Simulation summary

r2SCAN meta-GGA gives Ca2BeTiO5 (Imma) a total magnetic moment per atom of 0.0 Bohr magnetons per atom.
r2SCAN meta-GGA gives tetragonal ThCuNSe (No. 129) a total magnetic moment per atom of 0.0 Bohr magnetons per atom.